{"compound": "Nb5Te4", "space_group": "I4/m", "system": "+3% uniaxial strain along [001]", "method": "MS-B86bl", "remark": "doubtful: the average over energy may be far from the value at the Fermi level itself, and can even change the other way", "density of states N(E) averaged over approximately EF ± 0.2 eV [states/eV per atom]": 0.619}
{"compound": "tetragonal KGaSe₂", "space_group": "I4̄2d, No. 122", "system": "constrained to the KInSe₂ lattice", "method": "r2SCAN", "mh* (harmonic average over directions) [m0]": 0.705}
{"compound": "cubic AsTe", "space_group": "Fm3̄m, No. 225", "method": "PBEsol+SOC", "volume [Å^3/atom]": 25.0}
{"compound": "hexagonal Hf₂ZrW₃N₆", "space_group": "P6̄2m, No. 189", "method": "TPSS", "ΔEf [eV atom⁻¹]": -0.93}